Computed values

- tetragonal cesium iridium antimonide (CsIr₂Sb₂) (I4/mmm): r²SCAN+rVV10 W_adh with MgO(001) (DFT, r²SCAN+rVV10) 0.20 J/m², interfacial energy with MgO(001) (r2SCAN+rVV10) 1.49 J/m², wetting ratio Wad/2γ with MgO(001) (r²SCAN+rVV10) 0.23
- orthorhombic yttrium carbide (Y₄C₅) (Pbam): r²SCAN+rVV10 W_adh with MgO(001) (DFT, r²SCAN+rVV10) 0.58 J/m²
- cubic scandium hafnium nitride (ScHf₆N₈) (Fm3̄m): r²SCAN+rVV10 W_adh with MgO(001) (DFT, r²SCAN+rVV10) 1.28 J/m²